- Mg3Pt2Au (P4/mmm), +1.5% biaxial strain in the (110) plane, other dimensions held: AM05 N(E) within ~0.2 eV of EF 0.254 states/eV per atom, ΔE vs. the undeformed cell 5.619 meV per atom, half-trace of the in-plane stress tensor (compression negative) 3.629 GPa
- rhombohedral NiCoO2 (R-3m), +3.6% biaxial strain in the (0001) plane: optB88-vdW N(E) within ~0.2 eV of EF 0.403 states/eV per atom, ⟨vF⟩ 2.339 10⁵ m/s, ΔE vs. the undeformed cell 22.27 meV per atom, half-trace of the in-plane stress tensor (compression negative) 9.912 GPa
- orthorhombic Y2Cu2Sn (Cmmm): DFT (PBEsol) N(E) within ~0.2 eV of EF 0.711 states/eV per atom, G_VRH 37.37 GPa, isotropic Young's modulus in the Voigt–Reuss–Hill (VRH) scheme 97.29 GPa, Drude plasma energy ħω_p averaged over directions 4.123 eV, (ρλ)_avg over directions 13.27 10⁻¹⁶ Ω m², νH 0.302
- tetragonal Ta3Ni (P4/mmm): LDA+SOC (remark: doubtful) N(E) within ~0.2 eV of EF 0.990 states/eV per atom, ⟨vF⟩ 2.819 10⁵ m/s